First-principles data

BaAg2GeSe2S2 (space group C2, #5) | r2SCAN+rVV10 | number of 4p electrons per germanium atom in filled states: 2.2 | number of 4p electrons per selenium atom in filled states: 4.8 | mean energy of the filled selenium 4p states measured from the valence band edge: -3.43 eV | number of 3p electrons per sulfur atom in filled states: 4.9 | mean energy of the filled sulfur 3p states measured from the valence band edge: -3.83 eV
Ni2Al2Si (space group P-3m1, #164) | r2SCAN meta-GGA | number of 3d electrons per nickel atom in filled states: 8.9 | nickel 3d band centre (filled states only, Fermi level at zero): -3.06 eV | number of 3p electrons per aluminum atom in filled states: 2.3 | aluminum 3p band centre (filled states only, Fermi level at zero): -4.56 eV | number of 3p electrons per silicon atom in filled states: 2.9 | silicon 3p band centre (filled states only, Fermi level at zero): -5.04 eV